Computed values

compound & case & theory & remark & Eckart tunneling factor at the highest transition state (100 °C) & Eckart tunneling factor at the highest transition state (200 °C) & Eckart tunneling factor at the highest transition state (300 °C) & Eckart tunneling factor at the highest transition state (400 °C) \\
\hline
gas-phase reaction Hf(CH3O)(MeCp)2(CH3) + cyclo[OSiH2OSiH2] → Hf(OSiH2OSiH2OCH3)(MeCp)2(CH3) & second reactant: a molecular model of a siloxane ring of two Si; surface modeled: silica & ωB97M-V//ωB97X-D3(BJ) & - & 1 & 1 & 1 & 1 \\
the gas-phase abstraction SiH3N(CH3)2 + H → SiH2N(CH3)2 + H2 & - & ωB97M-V//ωB97X-D3(BJ) & - & 1.5 & 1.3 & 1.2 & 1.1 \\
the gas-phase reaction Hf(CH3)2Cp2 + Si(NH2)4 → Hf(NHSi(NH2)3)(CH3)2Cp + CpH & second reactant: a molecular model of an amino group; surface modeled: silicon nitride & ωB97M-V//ωB97X-D3(BJ) & another of the model's groups binds in the highest saddle, which may lie too low & 5.9 & 2.8 & 1.9 & 1.6 \\
gas-phase ligand exchange between MoO$_2$Br$_2$ and AlH$_3$ to form MoH(O)$_2$Br and AlH$_2$Br & - & ωB97M-V//ωB97X-D3(BJ) & - & 1 & 1 & 1 & 1 \\
gas-phase oxidative addition Pt(CH3)2(cod) + SiH4 → PtH(SiH3)(CH3)2(cod) & cod: 1,5-cyclooctadiene & ωB97M-V//ωB97X-D3(BJ) & - & 1 & 1 & 1 & 1 \\
gas-phase reaction WCl5 + HOSiH2OSiH2OH → W(OSiH2OSiH2OH)Cl4 + HCl & second reactant: a molecular model of a pair of neighbouring silanols; surface modeled: silica & ωB97M-V//ωB97X-D3(BJ) & - & 1 & 1 & 1 & 1 \\
the gas-phase protolysis Zn(C2H5)2 + HN(CH3)2 → Zn(N(CH3)2)(C2H5) + C2H6 & - & ωB97M-V//ωB97X-D3(BJ) & - & 8.2 & 3.1 & 2.1 & 1.7 \\
homogeneous gas reaction in which AlCl3 and Si2H6 swap ligands to yield AlHCl2 and SiH3SiH2Cl & - & ωB97M-V//ωB97X-D3(BJ) & - & 1 & 1 & 1 & 1 \\
gas-phase conversion of WO$_2$Cl$_2$ to WO$_2$(NH$_2$NH)Cl via protonolysis by N$_2$H$_4$ with release of HCl & - & ωB97M-V//ωB97X-D3(BJ) & - & 1.3 & 1.2 & 1.1 & 1.1 \\
gas-phase oxidative addition Mo(CH2CHCH2)Cp(CO) + CH3CH2I → Mo(CH2CHCH2)(C2H5)CpI(CO) & - & ωB97M-V//ωB97X-D3(BJ) & - & 1.2 & 1.1 & 1.1 & 1 \\
the gas-phase ligand exchange B(CH3)3 + Zn(C2H5)2 → B(CH2CH3)(CH3)2 + Zn(C2H5)(CH3) & - & ωB97M-V//ωB97X-D3(BJ) & - & 1 & 1 & 1 & 1 \\
vapor-phase abstraction reaction of SiH$_2$Cl$_2$ with hydrogen atoms producing SiH$_2$Cl and HCl & - & ωB97M-V//ωB97X-D3(BJ) & - & 1 & 1 & 1 & 1 \\
gas-phase ligand exchange between TiF$_4$ and SiH$_2$Cl$_2$ to form TiHF$_3$ and SiHCl$_2$F & - & ωB97M-V//ωB97X-D3(BJ) & - & 1 & 1 & 1 & 1 \\
the gas-phase ligand exchange NbCl5 + AlH(CH3)2 → NbHCl4 + Al(CH3)2Cl & - & ωB97M-V//ωB97X-D3(BJ) & - & 1 & 1 & 1 & 1 \\
gas-phase reaction HfCp2Cl2 + cyclo[OSiH2OSiH2] → Hf(OSiH2OSiH2Cl)Cp2Cl & second reactant: a molecular model of a siloxane ring of two Si; surface modeled: silica & ωB97M-V//ωB97X-D3(BJ) & - & 1 & 1 & 1 & 1 \\
gas-phase oxidative addition Ru(C2H5)Cp(CO) + CH3CH2I → Ru(C2H5)2CpI(CO) & - & ωB97M-V//ωB97X-D3(BJ) & - & 1.1 & 1.1 & 1.1 & 1 \\
gas-phase reaction SiCl3(CH2CH2CH3) + cyclo[OSiH2OSiH2OSiH2] → SiCl2(CH2CH2CH3)(OSiH2OSiH2OSiH2Cl) & second reactant: a molecular model of a siloxane ring of three Si; surface modeled: silica & ωB97M-V//ωB97X-D3(BJ) & - & 1 & 1 & 1 & 1 \\
the gas-phase protolysis RhCl(CO)2 + HCOOH → Rh(HCOO)(CO)2 + HCl & - & ωB97M-V//ωB97X-D3(BJ) & - & 1 & 1 & 1 & 1 \\
gas-phase conversion of Ir(CH$_2$CHCH$_2$)(CO)$_3$ to Ir(HCOO)(CO)$_3$ via protonolysis by HCOOH with release of CH$_3$CHCH$_2$ & - & ωB97M-V//ωB97X-D3(BJ) & - & 2.5 & 1.7 & 1.4 & 1.3 \\
gas-phase ligand exchange between B(CH$_3$)$_3$ and SiH$_2$Cl$_2$ to form BCl(CH$_3$)$_2$ and SiH$_2$ClCH$_3$ & - & ωB97M-V//ωB97X-D3(BJ) & - & 1 & 1 & 1 & 1 \\
gas-phase reaction HfI4 + C6H5OH → Hf(OC6H5)I3 + HI & second reactant: a molecular model of a phenolic hydroxyl; surface modeled: an oxidised carbon mask, or a resist & ωB97M-V//ωB97X-D3(BJ) & - & 1.4 & 1.2 & 1.2 & 1.1 \\
the gas-phase abstraction Ni(tmeda)Cl2 + H → Ni(CH3N(CH3)CH2CHN(CH3)CH3)Cl2 + H2 & tmeda: tetramethylethylenediamine & ωB97M-V//ωB97X-D3(BJ) & spin-contaminated & 1.9 & 1.5 & 1.3 & 1.2 \\
gas-phase conversion of SiH$_2$Cl$_2$ to SiHCl$_2$I via protonolysis by HI with release of H$_2$ & - & ωB97M-V//ωB97X-D3(BJ) & - & 1.5 & 1.3 & 1.2 & 1.1 \\
gas-phase conversion of Al(CH$_3$)$_2$Cl to Al(CH$_3$)$_2$I via protonolysis by HI with release of HCl & - & ωB97M-V//ωB97X-D3(BJ) & - & 1 & 1 & 1 & 1 \\
gas-phase oxidative addition NbCp(CO)3 + H2 → NbH2Cp(CO)3 & - & ωB97M-V//ωB97X-D3(BJ) & - & 1 & 1 & 1 & 1 \\
the gas-phase silylation SiHCl3 + Si2Cl6 → SiHCl2SiCl3 + SiCl4 & - & ωB97M-V//ωB97X-D3(BJ) & - & 1 & 1 & 1 & 1 \\
gas-phase reaction WF6 + Si(OSiH3)3 → WF5 + SiF(OSiH3)3 & second reactant: a molecular model of an E′ centre, which is a threefold Si with an unpaired electron; surface modeled: silica & ωB97M-V//ωB97X-D3(BJ) & - & 1 & 1 & 1 & 1 \\
the gas-phase reaction Ru(dmpd)2 + Si(NH2)4 → Ru(NHSi(NH2)3)(dmpd) + Hdmpd & second reactant: a molecular model of an amino group; surface modeled: silicon nitride; Hdmpd: 2,4-dimethyl-1,3-pentadiene, dmpd: 2,4-dimethylpentadienyl & ωB97M-V//ωB97X-D3(BJ) & - & 1.3 & 1.2 & 1.1 & 1.1 \\
gas-phase silylation SiH(N(CH3)2)3 + SiH4 → CH3N(CH3)SiH(SiH3)N(CH3)CH3 + HN(CH3)2 & - & ωB97M-V//ωB97X-D3(BJ) & - & 1 & 1 & 1 & 1 \\
abstraction reaction Al(CH$_3$)$_3$ + OH → Al(CH$_2$)(CH$_3$)$_2$ + H$_2$O in the gas phase & - & ωB97M-V//ωB97X-D3(BJ) & - & 1 & 1 & 1 & 1 \\
gas-phase conversion of TiI4 to Ti(CH3O)I3 via protonolysis by CH3OH with release of HI & - & ωB97M-V//ωB97X-D3(BJ) & - & 1.8 & 1.4 & 1.3 & 1.2 \\
gas-phase ligand exchange between CuCl and Si$_2$H$_6$ to form CuH and SiH$_3$SiH$_2$Cl & - & ωB97M-V//ωB97X-D3(BJ) & - & 1 & 1 & 1 & 1 \\